Calculated properties

- CsCl-type CoSi in No. 221, under uniaxial strain of -0.8% in the [001] direction: rSCAN (remark: doubtful: the average over energy may be far from the value at the Fermi level itself, and can even change the other way) density of states within about 0.2 eV of the Fermi level 0.534 states/eV per atom